DFT results

Compound & Symmetry & System & Theory & Remark & Result \\
\hline
Ti & P63/mmc, No. 194 & As substituting for Ti at the unstable stacking fault for 1/3[-12-10] slip on (10-10) & r2SCAN & this method probably overstates the magnetism & distance between arsenic and its closest atom, for As on the site nearest the fault plane 2.693 angstrom; As nearest-neighbour distance far from the fault plane 2.814 angstrom \\
InP & F-43m, No. 216 & As_P at the P core of the 90° Shockley partial dislocation, Burgers vector 1/6⟨112⟩, line along ⟨110⟩, glide plane (111), core structure: glide set, with the double-period reconstruction, one defect per 16.7 Å of line & r2SCAN & - & distance between As and its closest neighboring atom at the core, charge 0 2.65 angstrom; net atomic charge of As at the dislocation core from Löwdin population analysis, charge state 0 -0.27 e; separation between the most favourable binding site and the centre of the dislocation core in charge state 0 3.4 angstrom; Voronoi excess volume, before segregation, of its most favourable core site at charge 0 5.4 % \\